First-principles data

nickel (space group Fm-3m), freestanding 0.69 nm thick membrane with (100) surface orientation, made, 4 atomic layers, 300 K, current along [001]; RPBE on rescaled PBEsol geometries (remark: not checked against measurements); G_ball/W 14.4 G₀/nm; area-specific ballistic conductance G_bal/A 1.57 ×10¹⁵ S/m²; (G_bal/A)/(G_bal/A)_bulk 0.889; conductivity relative to bulk at the same constant relaxation time 0.863; majority-spin fraction of the ballistic conductance 30 %
Cu2Al3 (space group P-3m1), freestanding 2.91 nm thick membrane with (10-10) surface orientation, made, 25 atomic layers, both faces Al-terminated, 300 K, current along [1-210]; RPBE on rescaled r2SCAN geometries (remark: not checked against measurements); G_ball/W 21.4 G₀/nm; area-specific ballistic conductance G_bal/A 0.560 ×10¹⁵ S/m²; (G_bal/A)/(G_bal/A)_bulk 0.921; conductivity relative to bulk at the same constant relaxation time 0.728
titanium (space group P6_3/mmc), freestanding 1.39 nm thick membrane with (0001) surface orientation, made, 6 atomic layers, 300 K, current along [11-20]; PBEsol on rescaled r2SCAN geometries (remark: not checked against measurements; functionals differ widely on its moments); G_ball/W 15.8 G₀/nm; area-specific ballistic conductance G_bal/A 0.893 ×10¹⁵ S/m²; (G_bal/A)/(G_bal/A)_bulk 1.37; conductivity relative to bulk at the same constant relaxation time 1.10; majority-spin fraction of the ballistic conductance 51 %
Cu3Al (space group Pmmn), freestanding 1.16 nm thick membrane with (010) surface orientation, made, with the a axis shorter than b, 9 atomic layers, both faces Al/Cu-terminated, 300 K, current along [100]; PBEsol on rescaled r2SCAN geometries (remark: not checked against measurements); ballistic Landauer conductance per unit width at μ − EF = -0.2 eV 14.7 G₀/nm; ballistic Landauer conductance per unit width at μ − EF = -0.1 eV 14.3 G₀/nm; ballistic Landauer conductance per unit width at μ − EF = +0.1 eV 13.3 G₀/nm; ballistic Landauer conductance per unit width at μ − EF = +0.2 eV 13.3 G₀/nm
niobium disilicide (space group P6_222), freestanding 2.2 nm thick membrane with (0001) surface orientation, made, 10 atomic layers, 300 K, current along [10-10]; r2SCAN (remark: not checked against measurements); G_ball/W 9.24 G₀/nm; area-specific ballistic conductance G_bal/A 0.326 ×10¹⁵ S/m²; (G_bal/A)/(G_bal/A)_bulk 0.947; conductivity relative to bulk at the same constant relaxation time 0.660
Ir (space group Fm-3m), free-standing 3.11 nm thick (111) film, 14 atomic layers, with 7.8 F atoms/nm² adsorbed in an ordered layer on the top face, 300 K, current along [1-21]; PBEsol + non-self-consistent spin-orbit coupling on rescaled r2SCAN geometries (remark: not checked against measurements); G_ball/W 58.5 G₀/nm; area-specific ballistic conductance G_bal/A 1.46 ×10¹⁵ S/m²; (G_bal/A)/(G_bal/A)_bulk 0.761; conductivity relative to bulk at the same constant relaxation time 0.596; ballistic conductance normalized to the clean-film value in the same crystallographic direction 0.893
Ta2N (space group P-3m1), free-standing 0.47 nm thick (01-11) film, 6 atomic layers, both faces Ta-terminated and cut 0.18 Å above the next N layer, 300 K, current along [2-1-10]; PBEsol on rescaled r2SCAN geometries (remark: not checked against measurements; very sensitive to the Fermi level); G_ball/W 3.29 G₀/nm; area-specific ballistic conductance G_bal/A 0.548 ×10¹⁵ S/m²; (G_bal/A)/(G_bal/A)_bulk 0.792; conductivity relative to bulk at the same constant relaxation time 0.456
gold (space group Fm-3m), freestanding 1.19 nm thick membrane with (111) surface orientation, made, 5 atomic layers, with 6.8 O atoms/nm² adsorbed in an ordered layer on the top face, 300 K, current along [1-21]; RPBE on rescaled r2SCAN geometries (remark: not checked against measurements; partly reconstructed from the ideal cut); ballistic Landauer conductance per unit width at μ − EF = -0.2 eV 9.67 G₀/nm; ballistic Landauer conductance per unit width at μ − EF = -0.1 eV 9.80 G₀/nm; ballistic Landauer conductance per unit width at μ − EF = +0.1 eV 9.22 G₀/nm; ballistic Landauer conductance per unit width at μ − EF = +0.2 eV 9.34 G₀/nm
Mo3Al (space group Pm-3n), free-standing 1.42 nm thick (100) film, 11 atomic layers, both faces Al/Mo-terminated, 300 K, current along the less conductive in-plane <100> axis; r2SCAN (remark: not checked against measurements); ballistic Landauer conductance per unit width at μ − EF = -0.2 eV 9.22 G₀/nm; ballistic Landauer conductance per unit width at μ − EF = -0.1 eV 10.1 G₀/nm; ballistic Landauer conductance per unit width at μ − EF = +0.1 eV 10.5 G₀/nm; ballistic Landauer conductance per unit width at μ − EF = +0.2 eV 11.3 G₀/nm
trimolybdenum silicide (space group Pm-3n), freestanding 0.92 nm thick membrane with (100) surface orientation, made, 7 atomic layers, both faces Mo/Si-terminated, 300 K, current along the more conductive in-plane <100> axis; r2SCAN (remark: not checked against measurements); G_ball/W 8.51 G₀/nm; area-specific ballistic conductance G_bal/A 0.719 ×10¹⁵ S/m²; (G_bal/A)/(G_bal/A)_bulk 0.871; conductivity relative to bulk at the same constant relaxation time 0.581
Pt2Si (space group I4/mmm), free-standing 0.4 nm thick (001) film, 3 atomic layers, both faces Si-terminated, 300 K, current along [010]; PBEsol + non-self-consistent spin-orbit coupling on rescaled r2SCAN geometries (remark: not checked against measurements); ballistic Landauer conductance per unit width at μ − EF = -0.2 eV 1.77 G₀/nm; ballistic Landauer conductance per unit width at μ − EF = -0.1 eV 1.39 G₀/nm; ballistic Landauer conductance per unit width at μ − EF = +0.1 eV 1.58 G₀/nm; ballistic Landauer conductance per unit width at μ − EF = +0.2 eV 1.37 G₀/nm
niobium arsenide (space group I4_1md), freestanding 0.69 nm thick membrane with (100) surface orientation, made, 4 atomic layers, with 2.4 O atoms/nm² adsorbed in an ordered layer on the top face, 300 K, current along [001]; r2SCAN (remark: not checked against measurements; a slightly lower magnetic state may exist); G_ball/W 1.30 G₀/nm; area-specific ballistic conductance G_bal/A 0.145 ×10¹⁵ S/m²; (G_bal/A)/(G_bal/A)_bulk 6.99; conductivity relative to bulk at the same constant relaxation time 4.65
PtAl2 (space group Fm-3m), free-standing 0.42 nm thick (110) film, 2 atomic layers, 300 K, current along [001]; PBEsol + non-self-consistent spin-orbit coupling on rescaled r2SCAN geometries (remark: not checked against measurements); ballistic Landauer conductance per unit width at μ − EF = -0.2 eV 3.60 G₀/nm; ballistic Landauer conductance per unit width at μ − EF = -0.1 eV 3.27 G₀/nm; ballistic Landauer conductance per unit width at μ − EF = +0.1 eV 5.00 G₀/nm; ballistic Landauer conductance per unit width at μ − EF = +0.2 eV 4.61 G₀/nm
dimolybdenum nitride (space group I4_1/amd), freestanding 0.85 nm thick membrane with (100) surface orientation, made, 4 atomic layers, 300 K, current along [001]; PBEsol on rescaled r2SCAN geometries (remark: not checked against measurements); G_ball/W 4.71 G₀/nm; area-specific ballistic conductance G_bal/A 0.432 ×10¹⁵ S/m²; (G_bal/A)/(G_bal/A)_bulk 0.484; conductivity relative to bulk at the same constant relaxation time 0.279
Nb3Al (space group Pm-3n), free-standing 0.64 nm thick (110) film, 7 atomic layers, both faces Nb-terminated and cut 0.92 Å above the next Al layer, 300 K, current along [001]; PBEsol + non-self-consistent spin-orbit coupling on rescaled r2SCAN geometries (remark: not checked against measurements); ballistic Landauer conductance per unit width at μ − EF = -0.2 eV 6.60 G₀/nm; ballistic Landauer conductance per unit width at μ − EF = -0.1 eV 4.59 G₀/nm; ballistic Landauer conductance per unit width at μ − EF = +0.1 eV 3.68 G₀/nm; ballistic Landauer conductance per unit width at μ − EF = +0.2 eV 4.18 G₀/nm
PtAl (space group P2_13), freestanding 1.22 nm thick membrane with (100) surface orientation, made, 10 atomic layers, both faces Al/Pt-terminated and cut 0.92 Å above the next Al/Pt layer, with 4.2 H atoms/nm² adsorbed in an ordered layer on the top face, 300 K, current along the more conductive in-plane <100> axis; r2SCAN (remark: not checked against measurements); ballistic Landauer conductance per unit width at μ − EF = -0.2 eV 5.09 G₀/nm; ballistic Landauer conductance per unit width at μ − EF = -0.1 eV 4.81 G₀/nm; ballistic Landauer conductance per unit width at μ − EF = +0.1 eV 4.93 G₀/nm; ballistic Landauer conductance per unit width at μ − EF = +0.2 eV 4.58 G₀/nm
Ni2Al3 (space group P-3m1), free-standing 1.4 nm thick (11-20) film, 7 atomic layers, 300 K, current along [0001]; RPBE on rescaled r2SCAN geometries (remark: not checked against measurements); G_ball/W 10.2 G₀/nm; area-specific ballistic conductance G_bal/A 0.556 ×10¹⁵ S/m²; (G_bal/A)/(G_bal/A)_bulk 1.24; conductivity relative to bulk at the same constant relaxation time 0.977
copper dialuminide (space group I4/mcm), freestanding 0.75 nm thick membrane with (101) surface orientation, made, 12 atomic layers, both faces Al-terminated and cut 0.34 Å above the next Cu layer, with 4.3 F atoms/nm² adsorbed in an ordered layer on the top face, 300 K, current along [010]; PBEsol on rescaled r2SCAN geometries (remark: not checked against measurements); G_ball/W 6.32 G₀/nm; area-specific ballistic conductance G_bal/A 0.652 ×10¹⁵ S/m²; (G_bal/A)/(G_bal/A)_bulk 0.683; conductivity relative to bulk at the same constant relaxation time 0.338; ballistic conductance normalized to the clean-film value in the same crystallographic direction 0.947
rhodium silicide (space group Pnma), freestanding 1.91 nm thick membrane with (001) surface orientation, made, 24 atomic layers, both faces Si-terminated and cut 0.93 Å above the next Rh layer, 300 K, current along [010]; r2SCAN (remark: not checked against measurements); G_ball/W 9.88 G₀/nm; area-specific ballistic conductance G_bal/A 0.400 ×10¹⁵ S/m²; (G_bal/A)/(G_bal/A)_bulk 1.06; conductivity relative to bulk at the same constant relaxation time 0.993
tantalum disilicide (space group P6_222), freestanding 0.66 nm thick membrane with (0001) surface orientation, made, 3 atomic layers, 300 K, current along [11-20]; r2SCAN (remark: not checked against measurements); ballistic Landauer conductance per unit width at μ − EF = -0.2 eV 7.19 G₀/nm; ballistic Landauer conductance per unit width at μ − EF = -0.1 eV 7.25 G₀/nm; ballistic Landauer conductance per unit width at μ − EF = +0.1 eV 5.43 G₀/nm; ballistic Landauer conductance per unit width at μ − EF = +0.2 eV 5.14 G₀/nm
titanium disilicide (space group Fddd), freestanding 1.24 nm thick membrane with (010) surface orientation, made, with a the shortest axis and c the longest, 18 atomic layers, both faces Si-terminated and cut 0.72 Å above the next Ti layer, with 4.9 N atoms/nm² adsorbed in an ordered layer on the top face, 300 K, current along [100]; RPBE on rescaled r2SCAN geometries (remark: not checked against measurements; partly reconstructed from the ideal cut); ballistic Landauer conductance per unit width at μ − EF = -0.2 eV 7.77 G₀/nm; ballistic Landauer conductance per unit width at μ − EF = -0.1 eV 7.33 G₀/nm; ballistic Landauer conductance per unit width at μ − EF = +0.1 eV 6.79 G₀/nm; ballistic Landauer conductance per unit width at μ − EF = +0.2 eV 7.02 G₀/nm
Al3Zr (space group I4/mmm), free-standing 2.8 nm thick (001) film, D023 structure, 19 atomic layers, both faces Al-terminated and cut 2.14 Å above the next Al/Zr layer, 300 K, current along [110]; r2SCAN (remark: not checked against measurements); G_ball/W 16.3 G₀/nm; area-specific ballistic conductance G_bal/A 0.450 ×10¹⁵ S/m²; (G_bal/A)/(G_bal/A)_bulk 1.05; conductivity relative to bulk at the same constant relaxation time 0.959
ScAl (space group Pm-3m), freestanding 0.68 nm thick membrane with (111) surface orientation, made, 7 atomic layers, both faces Al-terminated, 300 K, current along [1-21]; r2SCAN (remark: not checked against measurements); G_ball/W 3.17 G₀/nm; area-specific ballistic conductance G_bal/A 0.361 ×10¹⁵ S/m²; (G_bal/A)/(G_bal/A)_bulk 0.943; conductivity relative to bulk at the same constant relaxation time 0.619
Al3Hf (space group I4/mmm), freestanding 2.96 nm thick membrane with (101) surface orientation, made, D022 structure, 33 atomic layers, both faces Al-terminated and cut 0.90 Å above the next Al layer, 300 K, current along [1-1-1]; RPBE on rescaled r2SCAN geometries (remark: not checked against measurements; partly reconstructed from the ideal cut); G_ball/W 14.9 G₀/nm; area-specific ballistic conductance G_bal/A 0.385 ×10¹⁵ S/m²; (G_bal/A)/(G_bal/A)_bulk 0.812; conductivity relative to bulk at the same constant relaxation time 0.669